First-principles data

PET-OMat-S (machine-learned potential) predicts that a two-dimensional (2D) nanosheet of CoNiO<sub>4</sub> (uniaxially strained by +2% along a shortest lattice vector, transverse dimensions unchanged) has a ΔE vs. the undeformed cell of 3.889 meV/atom and a σ<sub>2D</sub> (uniaxial, tensile positive) of 2.675 N/m. PET-MAD-S 1.6+D3(BJ) (machine-learned potential) gives ordered Hf<sub>0.25</sub>Zr<sub>0.75</sub>O<sub>2</sub> (Pmm2) (+0.8% (100) biaxial strain) a ΔE vs. the undeformed cell of 1.377 meV/atom and a mean biaxial stress (tension positive) of 2.397 GPa.